Simulation summary

When initially bare 4H-SiC(11-20), after adsorbing 18.6 Cl per nm² (1.07 nm² cell) is calculated with r²SCAN+rVV10 (remark: a rebuilt layer, which a real surface needn't reach; from a provisional projection), the avg. ICOHP (Si–C back bonds, intact), before modification, surface Si binding 1 added Cl is -7.50 eV and the bond-averaged ICOHP for intact back bonds from surface Si with 1 added Cl to neighboring C, after modification is -7.44 eV.